Simulation summary

Q: What does r²SCAN+SOC give for the (100) surface of TaRuCu2 (I4/mmm) (9.1 Å film)?
A: The density of states within about 0.2 eV of the Fermi level is 0.545 states/eV per atom.

Q: What does r²SCAN+rVV10 give for the (10-11) face of La6Al7 (R-3m) (5.0 Å thick film)?
A: The density of states within about 0.2 eV of the Fermi level is 0.785 states/eV per atom.

Task: estimate the r²SCAN+rVV10 result for the (100) surface of YCo2Ge2 (I4/mmm) (3.9 Å film).
Answer: density of states within about 0.2 eV of the Fermi level 0.914 states/eV per atom

Q: What does DFT-LDA give for the (100) surface of ZrIrCu (Cmcm) (8.4 Å film)?
A: The density of states within about 0.2 eV of the Fermi level is 0.649 states/eV per atom.

Task: estimate the DFT-LDA result for the (11-20) face of Sc3GeS2 (P-3m1) (7.4 Å thick film).
Answer: density of states within about 0.2 eV of the Fermi level 0.547 states/eV per atom

Q: What does HSEsol give for the (11-20) face of YPt2Al (R-3m) (6.5 Å thick film)?
A: The density of states within about 0.2 eV of the Fermi level is 0.411 states/eV per atom.

Task: estimate the GGA-PBEsol result for a (10-11)-oriented slab of CoNi2Al2 (ca. 9 Å thick, in the ordered crystal's own setting, outermost Al sites occupied by Cu).
Answer: density of states within about 0.2 eV of the Fermi level 1.004 states/eV per atom, spin polarisation near the Fermi level -25.83 % and largest spin moment on one atom 0.892 μB

Q: What does r2SCAN meta-GGA give for a (001)-oriented slab of Mg2Sc2Zr (slab thickness of about 11 Å, surface indexed in the ordered cell)?
A: The density of states within about 0.2 eV of the Fermi level is 0.931 states/eV per atom.